RPBE predicts that the (10$\bar{1}$4) face of NbZrC$_{2}$ (R$\bar{3}$m) (remark: on (10−14), nearest to C and Zr) has a RPBE energy barrier for dissociative chemisorption of H$_{2}$O(g) of 0.01 eV, a RPBE energy barrier for H$_{2}$O dissociation from the molecularly adsorbed state of 0.40 eV, a DFT-RPBE transition state energy for dissociative chemisorption of H$_{2}$O of 0.01 eV and a DFT-RPBE energy of side-by-side H$_{2}$O dissociation products of -0.59 eV.
r2SCAN+U gives a neutral Mo vacancy (VMo) in orthorhombic Mo$_{3}$Cr$_{2}$O$_{12}$ a net magnetic moment of the vacancy supercell relative to the pristine supercell of 2 μB.
r2SCAN meta-GGA predicts that the (0001) face of NbTa$_{2}$In$_{2}$Se$_{6}$ (R32) (remark: on (0001), nearest to In) has a H$_{2}$ dissociation barrier starting from the gas-phase molecule at the r2SCAN level of 2.456 eV and a r2SCAN transition-state energy for H$_{2}$ dissociation of 2.46 eV.
r2SCAN+U gives EuMoO4 (I41/a) a shear modulus G of 39 GPa and a modulus of elasticity in tension of 101 GPa.
r2SCAN meta-GGA predicts that the (112) face of Sn$_{2}$Ni$_{2}$Gd (P4/nmm) has an E$_{vac}$ − E$_{F}$ of 4.10 eV.
r2SCAN+rVV10 predicts that Ga$_{8}$As$_{7}$N (F$\bar{4}$3m) has a particle elongation (Gibbs–Wulff construction) of 1, an equilibrium crystal shape (ECS) flatness of 1, an average surface energy γ$_{avg}$ of the Wulff particle of 0.74 J/m2, an E$_{f}$ of a 5 nm nanoparticle of -0.215 eV/atom and a sphericity of the Wulff shape of 0.92.
r2SCAN+rVV10 gives Pb$_{3}$Ba$_{3}$Li (C2/m) an E$_{form}$ of -0.70 eV/atom.
r2SCAN meta-GGA gives Pb$_{7}$Cu$_{8}$IrHo$_{8}$ (Fmm2) (without spin polarization) a density of 11.09 g/cm3 and a DOS at the Fermi level of 0.33 per eV per atom.